Simulation summary

We ran rev-vdW-DF2//r²SCAN+rVV10 on the reaction Ge2H5* → GeH2* + GeH3* (decomposition of an adsorbed fragment; the group's GeH3 moves to a surface Si atom that is two bonds from its site, and its Ge atom bonds to a surface Si atom that is three or more bonds from its site) at the two atoms of one dimer (Si-Ge2H5 and Si-H) on clean Si(001)-(2×1) apart from the reaction site (2.36 nm² surface cell) (remark: r2SCAN+rVV10 missed its lab check on barriers; other bonds change too; the path was followed in a higher electronic state; the surface rearranged as it relaxed) and found that its activation barrier relative to the start of the reaction pathway is 1.17 eV and its reverse activation energy from an intermediate is 0.43 eV.

When the reaction O-Mo(NMe2)3* → O-Mo(NMe2)(NMeCH2)* + HNMe2 (hydrogen transfer between ligands; following O-H* + Mo(NMe2)4 → O-Mo(NMe2)3* + HNMe2; the grafted Mo is bonded to one O of the surface) on α-cristobalite SiO2(101) with single silanols (one OH per surface Si) at 4.9 per nm² (1.63 nm² surface cell) is calculated with HSE06-D3(BJ)//r²SCAN+rVV10 (remark: not checked against measurements; a spin crossing wasn't calculated), the activation energy is 1.68 eV, the reverse reaction barrier relative to the adsorbed product state is 1.08 eV and the energetic span of the reaction path, desorption included (largest rise from any state to a later one) is 1.68 eV.